DFT results

HgZn7S6Se2 (space group P3m1), neutral zinc monovacancy (site 6 of 7), supercell of 48 atoms | DFT-PBEsol (remark: doubtful: the moment doesn't fit the electron count, so bands are partly filled on this k-mesh) | total magnetic moment per cell 0.631 μ_B | maximum local spin moment 0.044 μ_B
SrLa2RuO6 (space group R-3), neutral lanthanum monovacancy, supercell of 30 atoms | DFT-PBEsol | total magnetic moment per cell 9 μ_B | maximum local spin moment 1.672 μ_B
LiNb3O8 (lithium triniobate) (space group Cm), magnesium replacing lithium, sublattice concentration 1/4 | DD-RSH-CAM (remark: doubtful) | total magnetic moment per cell 0.000 μ_B | maximum local spin moment 0.108 μ_B
TlSe-type InGaTe2, nickel replacing gallium, sublattice concentration 1/8 | DFT-HSE06 (remark: doubtful) | total magnetic moment per cell 2.994 μ_B
GaAl3P3Sb (space group P3m1), neutral Ga vacancy, 32-atom cell | DFT-PBEsol (remark: doubtful: the moment doesn't fit the electron count, so bands are partly filled on this k-mesh) | total magnetic moment per cell 0.778 μ_B | maximum local spin moment 0.239 μ_B
As2O3 (arsenic trioxide) (space group C2), germanium replacing arsenic, sublattice concentration 1/12 | r2SCAN+D3(BJ) | total magnetic moment per cell 1 μ_B | maximum local spin moment 0.141 μ_B
chalcopyrite silver aluminum sulfide, tungsten replacing aluminum, sublattice concentration 1/10 | r2SCAN+D3(BJ)-ATM | total magnetic moment per cell 1 μ_B | maximum local spin moment 0.547 μ_B
HfTi3Zn4 (space group P4/mmm), neutral hafnium monovacancy, supercell of 32 atoms | DFT (LDA) (remark: doubtful) | total magnetic moment per cell 0.019 μ_B
NiAs-type magnesium telluride (space group P63/mmc), tin replacing tellurium, sublattice concentration 1/36 | DFT-r2SCAN | total magnetic moment per cell 2 μ_B | maximum local spin moment 0.630 μ_B
LiCa4B3N6 (space group Im-3m), antimony replacing calcium, x_Sb = 12.5% | DFT-r2SCAN (remark: doubtful) | total magnetic moment per cell 0.999 μ_B | maximum local spin moment 0.205 μ_B
2H-YCuO2 (space group P63/mmc), iridium replacing copper, x_Ir = 25% | WC (remark: doubtful: the moment doesn't fit the electron count, so bands are partly filled on this k-mesh) | total magnetic moment per cell 1.156 μ_B | maximum local spin moment 0.933 μ_B
Ca3CoRhO6 (space group R-3c), neutral calcium-on-cobalt antisite defect, supercell of 44 atoms | DFT-r2SCAN | total magnetic moment per cell 13 μ_B | maximum local spin moment 2.886 μ_B
InGa5S6 (space group P3m1), zinc replacing indium, sublattice concentration 1/4 | MGGAC (remark: doubtful) | total magnetic moment per cell 1 μ_B
Zr3Si5C8 (space group P3m1), B substituting for C (site 5 of 8), 1 in 24 | DFT-PBEsol | total magnetic moment per cell 1 μ_B | maximum local spin moment 0.293 μ_B
zincblende indium phosphide (space group F-43m), nickel replacing indium, sublattice concentration 1/16 | DFT-r2SCAN (remark: doubtful: the moment doesn't fit the electron count, so bands are partly filled on this k-mesh) | total magnetic moment per cell 2.841 μ_B | maximum local spin moment 1.286 μ_B
geikielite (MgTiO3) (space group R-3), W substituting for Ti, 1 in 8 | DFT-PBEsol | total magnetic moment per cell 2 μ_B